| Formula | Case | Theory | Remark | Result |
|---|---|---|---|---|
| a bilayer of WSSe (S-W-Se from the bottom) in AbA BcB stacking | sites lettered from the bottom, anions in capitals | HSE06-D3(BJ) on r²SCAN+rVV10 geometries | not checked against measurements | electrostatic potential step (vacuum above minus below) 1393.6 mV |
| anti-aligned SnS$_2$ bilayer in the AbC AcB registry | at +2% biaxial strain, sites lettered from the bottom, anions in capitals | rev-vdW-DF2 | not checked against measurements | electrostatic potential step (vacuum above minus below) 27.4 mV; interlayer shear mode of rigid layers 21.8 cm-1; interlayer breathing mode of rigid layers 33.0 cm-1; mean electrostatic potential at the upper layer's atoms minus the lower's 27.4 mV |
| anti-aligned HfS$_2$ bilayer in the AbC AcB registry | at -4% biaxial strain, sites lettered from the bottom, anions in capitals | HSE06-D3(BJ) on r²SCAN+rVV10 geometries | not checked against measurements | electrostatic potential step (vacuum above minus below) 53.0 mV |
| a 3-layer stack of H-MoTe2 in AbA BcB CbC stacking | sites lettered from the bottom, anions in capitals | HSE06-D3(BJ) on r²SCAN+rVV10 geometries | not checked against measurements | electrostatic potential step (vacuum above minus below) -51.6 mV; out-of-plane 2D polarization (positive upward) -0.457 pC/m |
| CdBr$_2$ on InSe (antiparallel heterobilayer, AbbA AcB stacking) | sites lettered from the bottom, anions in capitals, strained to a common lattice | HSE06-D3(BJ) on r²SCAN+rVV10 geometries | not checked against measurements | electrostatic potential step (vacuum above minus below) 22.9 mV |
| stack of MoSe2, MoSe2 and WSe2 (bottom to top) in AbA BaB CbC stacking | sites lettered from the bottom, anions in capitals, strained to a common lattice | HSE06-D3(BJ) on r²SCAN+rVV10 geometries | not checked against measurements | electrostatic potential step (vacuum above minus below) 74.2 mV; out-of-plane 2D polarization (positive upward) 0.657 pC/m |
| an antiparallel bilayer of PtS2 on HfS2 in AbC AcB stacking | sites lettered from the bottom, anions in capitals, strained to a common lattice | optB86b-vdW | not checked against measurements | electrostatic potential step (vacuum above minus below) -51.1 mV; interlayer shear mode of rigid layers 16.1 cm-1; interlayer breathing mode of rigid layers 31.6 cm-1 |
| bilayer of WSSe (Se-W-S from the bottom) on MoSSe (S-Mo-Se from the bottom) in AbA AbA stacking | sites lettered from the bottom, anions in capitals, strained to a common lattice | rev-vdW-DF2 | not checked against measurements | electrostatic potential step (vacuum above minus below) 39.9 mV |
| a bilayer of WSSe (Se-W-S from the bottom) on MoSe2 in AbA BaB stacking | sites lettered from the bottom, anions in capitals, strained to a common lattice | HSE06-D3(BJ) on r²SCAN+rVV10 geometries | not checked against measurements | electrostatic potential step (vacuum above minus below) -708.2 mV |
| antiparallel-stacked heterobilayer of ZrSe$_2$ atop GaSe with the stacking sequence AbbA CbA | sites lettered from the bottom, anions in capitals, strained to a common lattice | rev-vdW-DF2 | not checked against measurements | electrostatic potential step (vacuum above minus below) -95.9 mV; interlayer shear mode of rigid layers 16.7 cm-1; interlayer breathing mode of rigid layers 29.1 cm-1 |
| an antiparallel bilayer of HfS2 on GaS in AbbA CbA stacking | sites lettered from the bottom, anions in capitals, strained to a common lattice | HSE06-D3(BJ) on r²SCAN+rVV10 geometries | not checked against measurements | electrostatic potential step (vacuum above minus below) -3.1 mV |
| a parallel bilayer of MoSe2 in AbA BcB stacking | at +2% biaxial strain, sites lettered from the bottom, anions in capitals | rev-vdW-DF2 | not checked against measurements | electrostatic potential step (vacuum above minus below) -62.5 mV; interlayer shear mode of rigid layers 18.4 cm-1; interlayer breathing mode of rigid layers 30.3 cm-1; splitting of the top two valence bands at K 68 meV; mean electrostatic potential at the upper layer's atoms minus the lower's -60.1 mV |